{"formula": "Ba3Ge2N2", "sg": "P21/m", "xc": "r2SCAN+rVV10", "interband contribution to ε2 at 0.5 eV": 1.0, "interband contribution to ε2 at 0.75 eV": 0.25, "interband contribution to ε2 at 1 eV": 1.1, "interband contribution to ε2 at 1.25 eV": 1.8, "interband contribution to ε2 at 1.5 eV": 2.3, "interband contribution to ε2 at 2 eV": 7.2}
{"formula": "RhIrO4", "sg": "I41md, #109", "xc": "DFT-r2SCAN", "interband contribution to ε2 at 0.5 eV": 26, "interband contribution to ε2 at 0.75 eV": 11, "interband contribution to ε2 at 1 eV": 9.3, "interband contribution to ε2 at 1.25 eV": 6.7, "interband contribution to ε2 at 1.5 eV": 6.1, "interband contribution to ε2 at 2 eV": 3.9}
{"formula": "Y2Cu4Zn3Al", "sg": "P-4m2, #115", "xc": "DFT-r2SCAN", "interband contribution to ε2 at 3 eV": 6.6, "interband contribution to ε2 at 5 eV": 6.5}
{"formula": "Mg2Ni2Al", "sg": "C2/c, #15", "xc": "DFT-r2SCAN", "interband contribution to ε2 at 3 eV": 12, "interband contribution to ε2 at 5 eV": 4.8}
{"formula": "HfZr4C5", "sg": "I4/mmm, #139", "xc": "DFT-r2SCAN", "interband contribution to ε2 at 3 eV": 10, "interband contribution to ε2 at 5 eV": 9.4}
{"formula": "ScMgZn4", "sg": "F-43m, #216", "xc": "DFT-r2SCAN", "interband contribution to ε2 at 3 eV": 11, "interband contribution to ε2 at 5 eV": 6.4}
{"formula": "TiNi9Si2", "sg": "P4/mmm", "xc": "DFT-r2SCAN", "interband contribution to ε2 at 3 eV": 14, "interband contribution to ε2 at 5 eV": 8.7}
{"formula": "ThBC", "sg": "P4122, #91", "xc": "DFT-r2SCAN", "interband contribution to ε2 at 3 eV": 5.9, "interband contribution to ε2 at 5 eV": 7.4}
{"formula": "Y3Sc2Mg", "sg": "P4/mmm, #123", "xc": "DFT-r2SCAN", "interband contribution to ε2 at 0.5 eV": 53, "interband contribution to ε2 at 0.75 eV": 40, "interband contribution to ε2 at 1 eV": 34, "interband contribution to ε2 at 1.25 eV": 26, "interband contribution to ε2 at 1.5 eV": 19, "interband contribution to ε2 at 2 eV": 14}
{"formula": "Cr2C", "sg": "P-31m", "xc": "DFT-r2SCAN", "interband contribution to ε2 at 3 eV": 19, "interband contribution to ε2 at 5 eV": 10}
{"formula": "Ca3Pd2Ag7", "sg": "R-3m, #166", "xc": "DFT-r2SCAN", "interband contribution to ε2 at 0.5 eV": 80, "interband contribution to ε2 at 0.75 eV": 41, "interband contribution to ε2 at 1 eV": 28, "interband contribution to ε2 at 1.25 eV": 14, "interband contribution to ε2 at 1.5 eV": 9.7, "interband contribution to ε2 at 2 eV": 5.8}
{"formula": "Sr3Zn9Al2", "sg": "Immm", "xc": "DFT-r2SCAN", "interband contribution to ε2 at 3 eV": 10, "interband contribution to ε2 at 5 eV": 4.1}